Mg3Te2I2 (P-4m2), Li incorporated on the Mg sublattice (Li_Mg) by r2SCAN+rVV10, against HSE06's band edges → dopant acceptor level above the VBM 1.11 eV, deepest defect transition level, from the nearer of the VBM and CBM 1.11 eV
Sr2TeCl2 (P-3m1), S incorporated on the Cl sublattice (S_Cl) by r2SCAN+rVV10, against HSE06's band edges → dopant acceptor level above the VBM 1.02 eV, deepest defect transition level, from the nearer of the VBM and CBM 1.02 eV
Ba2SiSe4 (P2_1/m), K incorporated on the Ba sublattice (K_Ba) by r2SCAN+rVV10, against HSE06's band edges → dopant acceptor level above the VBM 0.65 eV, deepest defect transition level, from the nearer of the VBM and CBM 0.65 eV
Hg3Ag4Y6O14 (P6_3/m), Ca incorporated on the Y sublattice (Ca_Y) by r2SCAN, against HSE06's band edges → dopant acceptor level above the VBM 0.77 eV, deepest defect transition level, from the nearer of the VBM and CBM 0.77 eV
LiB2PS2 (I-4m2), Be incorporated on the B sublattice (Be_B) by r2SCAN+rVV10, against HSE06's band edges → dopant acceptor level above the VBM 0.09 eV, deepest defect transition level, from the nearer of the VBM and CBM 0.09 eV